Relaxed structures from a DFT study of these cases:
- Rh in place of one Ta atom in the top plane of the Ta(110) surface
- Rh in place of one Ta atom 2.2 Å below the Ta(110) surface
- Rh in place of one Ta atom 4.6 Å below the Ta(110) surface

They can include metastable forms, forms that only their symmetry keeps from distorting, and reference structures, such as a clean host or a free molecule. Many lattices were held, and may come from another functional. Learned potentials proposed many of the starting structures, and made any amorphous part.

A slab (1 Rh and 47 Ta atoms), relaxed in rev-vdW-DF2 with the first 16 atoms held:
48
Lattice="8.0841 0 0 -2.6947 7.6218 0 0 0 25.2" pbc="T T F"
Ta 4.042 0 5.5
Ta 6.737 0.953 5.5
Ta 1.347 1.906 5.5
Ta 4.042 2.858 5.5
Ta -1.347 3.811 5.5
Ta 1.347 4.764 5.5
Ta 4.042 5.716 5.5
Ta -1.347 6.669 5.5
Ta 0 0 7.834
Ta 2.695 0.953 7.834
Ta 5.389 1.906 7.834
Ta 0 2.858 7.834
Ta 2.695 3.811 7.834
Ta 5.389 4.764 7.834
Ta 0 5.716 7.834
Ta 2.695 6.669 7.834
Ta 4.042 0.001 10.148
Ta 4.043 5.717 10.149
Ta 6.736 0.952 10.152
Ta 1.347 1.907 10.152
Ta 4.043 2.859 10.156
Ta -1.346 3.811 10.152
Ta 1.349 4.766 10.152
Ta -1.347 6.67 10.156
Ta 0.004 0.003 12.5
Ta 2.689 0.96 12.499
Ta 5.391 1.911 12.5
Ta 0.002 2.861 12.51
Ta 2.696 3.811 12.5
Ta 5.398 4.761 12.499
Ta -0.001 5.718 12.5
Ta 2.696 6.672 12.487
Ta 4.033 0.013 14.834
Ta 6.713 0.919 14.819
Ta 1.349 1.911 14.843
Ta 4.045 2.863 14.837
Ta -1.343 3.814 14.843
Ta 1.377 4.806 14.819
Ta 4.058 5.712 14.834
Ta -1.344 6.673 14.837
Rh 0.004 2.863 16.884
Ta 8.072 0.03 17.061
Ta 2.721 0.942 17.063
Ta 5.422 1.904 17.061
Ta 2.67 3.823 17.061
Ta 5.371 4.785 17.063
Ta 0.02 5.697 17.061
Ta 2.698 6.675 17.094

A slab (1 Rh and 47 Ta atoms), relaxed in rev-vdW-DF2 with the first 16 atoms held:
48
Lattice="8.0841 0 0 -2.6947 7.6218 0 0 0 25.2" pbc="T T F"
Ta 4.042 0 5.5
Ta 6.737 0.953 5.5
Ta 1.347 1.906 5.5
Ta 4.042 2.858 5.5
Ta -1.347 3.811 5.5
Ta 1.347 4.764 5.5
Ta 4.042 5.716 5.5
Ta -1.347 6.669 5.5
Ta 0 0 7.834
Ta 2.695 0.953 7.834
Ta 5.389 1.906 7.834
Ta 0 2.858 7.834
Ta 2.695 3.811 7.834
Ta 5.389 4.764 7.834
Ta 0 5.716 7.834
Ta 2.695 6.669 7.834
Ta 4.042 5.717 10.137
Ta 4.04 0.002 10.155
Ta 6.742 0.956 10.152
Ta 1.348 1.906 10.153
Ta 4.038 2.856 10.152
Ta -1.345 3.81 10.155
Ta 1.346 4.759 10.152
Ta -1.346 6.675 10.152
Ta 2.691 0.957 12.493
Ta 5.39 1.907 12.496
Ta 0.006 2.856 12.493
Ta 2.701 3.82 12.475
Ta 5.391 4.764 12.488
Ta 0.001 5.718 12.496
Ta 2.695 6.671 12.488
Ta 5.385 7.615 12.475
Ta 6.757 0.963 14.808
Rh 1.348 1.907 14.783
Ta 4.024 2.851 14.807
Ta 6.722 3.824 14.792
Ta 1.346 4.744 14.807
Ta 4.043 5.718 14.813
Ta -1.344 6.691 14.808
Ta 1.365 7.612 14.792
Ta 2.664 0.977 16.993
Ta 5.391 1.907 17.025
Ta 0.033 2.837 16.993
Ta 5.402 4.757 17.041
Ta 0.001 5.718 17.025
Ta 2.685 6.678 17.041
Ta 2.712 3.835 17.064
Ta 5.375 7.601 17.064

A slab (1 Rh and 47 Ta atoms), relaxed in rev-vdW-DF2 with the first 16 atoms held:
48
Lattice="8.0841 0 0 -2.6947 7.6218 0 0 0 25.2" pbc="T T F"
Ta 4.042 0 5.5
Ta 6.737 0.953 5.5
Ta 1.347 1.906 5.5
Ta 4.042 2.858 5.5
Ta -1.347 3.811 5.5
Ta 1.347 4.764 5.5
Ta 4.042 5.716 5.5
Ta -1.347 6.669 5.5
Ta 0 0 7.834
Ta 2.695 0.953 7.834
Ta 5.389 1.906 7.834
Ta 0 2.858 7.834
Ta 2.695 3.811 7.834
Ta 5.389 4.764 7.834
Ta 0 5.716 7.834
Ta 2.695 6.669 7.834
Ta 1.346 1.904 10.149
Ta -1.34 3.821 10.128
Ta 1.35 4.76 10.149
Ta 4.041 5.715 10.149
Ta -1.352 6.67 10.149
Ta 1.338 7.609 10.128
Ta 6.723 0.96 10.162
Ta 4.054 2.848 10.162
Ta 2.712 0.966 12.465
Rh 5.388 1.903 12.462
Ta -0.02 2.841 12.465
Ta 2.666 3.829 12.467
Ta 5.38 4.739 12.465
Ta -0.001 5.715 12.473
Ta 2.701 6.69 12.465
Ta -2.668 7.6 12.467
Ta 6.726 0.957 14.765
Ta 1.346 1.903 14.773
Ta 4.05 2.849 14.765
Ta -1.343 3.817 14.79
Ta 1.349 4.759 14.783
Ta 4.041 5.714 14.773
Ta -1.353 6.669 14.783
Ta 1.34 7.611 14.79
Ta 2.695 0.951 17.017
Ta 5.387 1.902 17.008
Ta -0.005 2.854 17.017
Ta 2.688 3.812 17.012
Ta 5.387 4.758 17.017
Ta -0.002 5.714 17.042
Ta 2.693 6.669 17.017
Ta -2.692 7.615 17.012
